Simulation summary

- PdAg2F5(100) surface (C2/c, #15), d_slab = 10.0 Å: PBEsol work function 5.53 eV
- CeOBiS2 (P4/nmm), (100) surface, 6.0 Å film: PBEsol (remark: doubtful) D(E) averaged from about 0.2 eV below to about 0.2 eV above EF 1.601 states/eV per atom
- SbGaTe3 (P21/m), sheet, 2 layers: HSE06+D3 mean nearest-neighbour distance 2.660 Å, distance between the outermost atomic planes 20.08 Å, avg. interlayer spacing 11.60 Å
- Hf2Rh2In(100) surface (P4/mbm, #127), d_slab = 3.8 Å: N12 (remark: doubtful: it includes the strain energy of another functional's geometry) surface energy σ 1.94 J/m^2
- Ga4AlP3As2 (F222, #22): r²SCAN hole effective mass (harmonic mean over directions) 0.216 m₀
- ordered CdSe0.875Te0.125 (Pm, #6), P at the Se position (P_{Se}) (site 4 of 5), sublattice concentration 1/14: HSE06 (remark: doubtful: a missing or small moment may come from starting with too little spin, or none) computed widest band gap in the vicinity of the Fermi level 1.098 eV, computed HOMO-LUMO energy gap ΔEHL 0.000 eV
- BaRhIrSn2 (P4/nmm, #129), neutral antisite Sn on the Rh sublattice (Sn_{Rh}), relative to the pure elements, supercell of 30 atoms: PET-OMat-S (machine-learned potential) formation energy 1.02 eV
- Na2TaNbSe3Te (Cm, #8): AM05 (remark: doubtful: it includes the strain energy of another functional's geometry) formation energy per atom -0.88 eV per atom
- Au3Cu (Pm-3m), Al substituting for Cu, 1 in 8: HSE06 ΔE_sub -0.77 eV
- MgSc2In(110) surface (Pmmm, #47), d_slab = 7.7 Å: HSE06 computed band-gap energy 0.00 eV
- Ti2PdCu2 (P4/nmm, #129): r2SCAN+SOC computed band-gap energy 0.00 eV
- InAl3P2As2 (P3m1, #156), S at the P position (S_{P}) (next to 1 Al and 3 In), sublattice concentration 1/18: PBEsol computed widest band gap in the vicinity of the Fermi level 1.373 eV, computed HOMO-LUMO energy gap ΔEHL 0.000 eV